{"compound": "TlWAsO6", "space_group": "Ima2", "method": "r2SCAN", "arsenic 4s occupation number per atom": 0.6, "barycentre of the filled part of the As 4s band referenced to the valence band edge Ev [eV]": -9.84, "arsenic 4p occupation number per atom": 1.1, "barycentre of the filled part of the As 4p band referenced to the valence band edge Ev [eV]": -5.97, "oxygen 2p occupation number per atom": 4.9, "barycentre of the filled part of the O 2p band referenced to the valence band edge Ev [eV]": -2.69}
{"compound": "Mn2CoGa", "space_group": "Imm2", "method": "r2SCAN", "gallium 4p occupation number per atom": 2.8, "centre of gravity of the occupied Ga 4p states with respect to the Fermi energy [eV]": -3.80}
{"compound": "lanthanum molybdenum oxide (LaMoO5)", "space_group": "P2_1/c", "method": "r2SCAN", "oxygen 2p occupation number per atom": 4.6, "barycentre of the filled part of the O 2p band referenced to the valence band edge Ev [eV]": -3.36}
{"compound": "yttrium iridium telluride (Y5IrTe4)", "space_group": "I4/mmm", "method": "r²SCAN+rVV10", "tellurium 5p occupation number per atom": 4.5, "centre of gravity of the occupied Te 5p states with respect to the Fermi energy [eV]": -4.11}
{"compound": "Zr-Co-Au compound Zr2Co2Au", "space_group": "P4/mbm", "method": "r2SCAN", "zirconium 4d occupation number per atom": 3.2, "centre of gravity of the occupied Zr 4d states with respect to the Fermi energy [eV]": -2.37, "cobalt 3d occupation number per atom": 7.8, "centre of gravity of the occupied Co 3d states with respect to the Fermi energy [eV]": -2.20, "gold 5d occupation number per atom": 9.5, "centre of gravity of the occupied Au 5d states with respect to the Fermi energy [eV]": -5.12}
{"compound": "Sr7CaCo2Fe6O24", "space_group": "Amm2", "method": "r²SCAN+U", "cobalt 3d occupation number per atom": 6.7, "centre of gravity of the occupied Co 3d states with respect to the Fermi energy [eV]": -5.31, "iron 3d occupation number per atom": 5.6, "centre of gravity of the occupied Fe 3d states with respect to the Fermi energy [eV]": -6.06, "oxygen 2p occupation number per atom": 5.1, "centre of gravity of the occupied O 2p states with respect to the Fermi energy [eV]": -2.63}
{"compound": "La2Ir4GeAs3", "space_group": "P-4m2", "method": "r2SCAN", "arsenic 4p occupation number per atom": 3.4, "centre of gravity of the occupied As 4p states with respect to the Fermi energy [eV]": -4.94}
{"compound": "Ti2MnIr2CuAl2", "space_group": "P-4m2", "method": "r2SCAN", "copper 3d occupation number per atom": 9.7, "centre of gravity of the occupied Cu 3d states with respect to the Fermi energy [eV]": -3.64, "aluminum 3p occupation number per atom": 2.5, "centre of gravity of the occupied Al 3p states with respect to the Fermi energy [eV]": -3.79}
{"compound": "MgPt3Zn2", "space_group": "Cmmm", "method": "r2SCAN", "platinum 5d occupation number per atom": 9.3, "centre of gravity of the occupied Pt 5d states with respect to the Fermi energy [eV]": -3.32, "zinc 3d occupation number per atom": 10, "centre of gravity of the occupied Zn 3d states with respect to the Fermi energy [eV]": -7.36}
{"compound": "Ca-Al-Sn compound Ca3Al2Sn3", "space_group": "Pnma", "method": "r2SCAN", "aluminum 3p occupation number per atom": 2.3, "centre of gravity of the occupied Al 3p states with respect to the Fermi energy [eV]": -3.65, "tin 5s occupation number per atom": 1.5, "centre of gravity of the occupied Sn 5s states with respect to the Fermi energy [eV]": -7.60, "tin 5p occupation number per atom": 3.6, "centre of gravity of the occupied Sn 5p states with respect to the Fermi energy [eV]": -2.33}
{"compound": "platinum vanadium telluride (PtV5Te12)", "space_group": "Cm", "method": "r²SCAN+rVV10", "platinum 5d occupation number per atom": 8.9, "centre of gravity of the occupied Pt 5d states with respect to the Fermi energy [eV]": -4.05, "vanadium 3d occupation number per atom": 3.9, "centre of gravity of the occupied V 3d states with respect to the Fermi energy [eV]": -1.60, "tellurium 5s occupation number per atom": 1.9, "centre of gravity of the occupied Te 5s states with respect to the Fermi energy [eV]": -11.12}
{"compound": "Pt-Sn-Bi compound Pt2SnBi", "space_group": "Pmmn", "method": "r2SCAN", "platinum 5d occupation number per atom": 9.0, "centre of gravity of the occupied Pt 5d states with respect to the Fermi energy [eV]": -3.57, "tin 5s occupation number per atom": 1.5, "centre of gravity of the occupied Sn 5s states with respect to the Fermi energy [eV]": -7.86, "tin 5p occupation number per atom": 2.5, "centre of gravity of the occupied Sn 5p states with respect to the Fermi energy [eV]": -3.96}